DFT results

The reaction Al(acnac)2* + F* + Hacnac(g) → Al(acnac)3* + HF(g) (acnac = 4-iminopent-2-en-2-olate) at a top Al atom (originally bonded to 3 O and 3 F) on fluorinated α-Al2O3(0001) with 15.3 F/nm² (1.37 nm^2 surface supercell) was studied in RPBE//r2SCAN+rVV10 (remark: not checked against measurements; a state may be metastable; crowded by its periodic images), where its reaction energy of the ligand's uptake equals 1.39 eV. The reaction In* + CH3SH(g) → In(SCH3)* + H* (on O) at a top In atom (originally bonded to 5 O) on clean In2O3(111) surface of the bixbyite phase (1.78 nm^2 surface supercell) was studied in RPBE//r2SCAN+rVV10 (remark: not checked against measurements; a state may be metastable), where its reaction energy of the ligand's uptake equals -0.68 eV. Within r2SCAN+rVV10, the reaction Ti* + F* + SiH4(g) → TiH* + SiH3F(g) at a top Ti atom (originally bonded to 4 O and 2 F) on fluorinated anatase TiO2 (101) slab with 10.3 F atoms per square nanometre (1.16 nm^2 surface supercell) (remark: not checked against measurements; a state may be metastable) is found to have a reaction energy of the ligand's uptake of 0.76 eV. Within HSE06-D3(BJ)//r2SCAN+rVV10, the reaction Sn(OiPr)2* + F* + iPrOH(g) → Sn(OiPr)3* + HF(g) at a top Sn atom (originally bonded to 5 O and 1 F) on fluorinated rutile SnO2(110), with 9.3 F per nm² (1.29 nm² cell) (remark: not checked against measurements; a state may be metastable; sensitive to the slab's thickness) is found to have a reaction energy of the ligand's uptake of 0.53 eV. Within r2SCAN+rVV10, the reaction Hf(hfac)2* + F* + Hhfac(g) → Hf(hfac)3* + HF(g) at a top Hf atom (originally bonded to 6 F; already out on the surface, 6.3 Å from its lattice site) on fluorinated m-HfO2(-111) with 18.3 F/nm² (reconstructed surface, 1.31 nm² cell) (remark: not checked against measurements; crowded by its periodic images; the surface has many rebuilt forms, and lower ones may exist; the surface is metastable, as it has a lower form) is found to have a reaction energy of the ligand's uptake of 0.37 eV. Within ωB97M-V//r2SCAN+rVV10, the reaction Ga* + F* + C2H6(g) → Ga(C2H5)* + HF(g) at the added Ga atom (originally bonded to 6 F) on GaF3(01-12) slab with one more GaF3 unit (2.01 nm^2 surface supercell) (remark: not checked against measurements) is found to have a reaction energy of the ligand's uptake of 0.46 eV. Within RPBE//r2SCAN+rVV10, the reaction Zr(OCH3)2* + F* + Si(CH3)3(OCH3)(g) → Zr(OCH3)3* + SiF(CH3)3(g) at a top Zr atom (originally bonded to 6 F) on β-ZrF4(-111) (1.80 nm² cell) (remark: not checked against measurements; a state may be metastable) is found to have a reaction energy of the ligand's uptake of 0.19 eV. Within ωB97M-V//r2SCAN+rVV10, the reaction Al* + DME(g) → Al(DME)* (DME = 1,2-dimethoxyethane) at the added Al atom (originally bonded to 5 F) on (01-12) face of α-AlF3 after addition of one AlF3 formula unit (1.92 nm^2 surface supercell) (remark: not checked against measurements; a state may be metastable) is found to have a reaction energy of the ligand's uptake of -2.14 eV. Within r2SCAN+rVV10, the reaction Mn* + Cl* + H2(g) → MnH* + HCl(g) at a top Mn atom (originally bonded to 5 Cl) on (10-14) facet of MnCl2 (1.58 nm^2 surface supercell) (remark: not checked against measurements) is found to have a reaction energy of the ligand's uptake of 2.04 eV. The reaction Hf* + F* + C2H6(g) → Hf(C2H5)* + HF(g) at a top Hf atom (originally bonded to 6 F) on HfF4(-111) (1.78 nm² cell) was studied in RPBE//r2SCAN+rVV10 (remark: not checked against measurements), where its reaction energy of the ligand's uptake equals 2.76 eV. Within rev-vdW-DF2//r2SCAN+rVV10, the reaction Ga* + Cl* + HBr(g) → GaBr* + HCl(g) at a top Ga atom (originally bonded to 3 N and 2 Cl) on GaN(0001) with 75 % Cl coverage relative to top-layer Ga (1.05 nm^2 surface supercell) (remark: not checked against measurements; the polar slab has an unscreened field) is found to have a reaction energy of the ligand's uptake of -0.16 eV. Within ωB97M-V//r2SCAN+rVV10, the reaction Mg(dmae)* + F* + Hdmae(g) → Mg(dmae)2* + HF(g) (dmae = 2-dimethylaminoethoxide) at a top Mg atom (originally bonded to 5 F) on (110) facet of MgF2 (1.58 nm^2 surface supercell) (remark: not checked against measurements; a state may be metastable) is found to have a reaction energy of the ligand's uptake of 0.07 eV. The reaction Sn* + DME(g) → Sn(DME)* (DME = 1,2-dimethoxyethane) at a top Sn atom (originally bonded to 6 F) on (001) facet of SnF4 (1.65 nm^2 surface supercell) was studied in r2SCAN+rVV10 (remark: not checked against measurements), where its reaction energy of the ligand's uptake equals -1.30 eV. Within r2SCAN+rVV10, the reaction Zr* + F* + HI(g) → ZrI* + HF(g) at the added Zr atom (originally bonded to 6 F) on β-ZrF4(100) with one additional formula unit of ZrF4 (1.54 nm^2 surface supercell) (remark: not checked against measurements) is found to have a reaction energy of the ligand's uptake of 0.39 eV. The reaction Fe(py)* + pyridine(g) → Fe(py)2* (py = pyridine) at a top Fe atom (originally bonded to 5 Cl) on (10-14) facet of FeCl2 (1.50 nm^2 surface supercell) was studied in HSE06-D3(BJ)//r2SCAN+rVV10 (remark: not checked against measurements), where its reaction energy of the ligand's uptake equals -0.42 eV.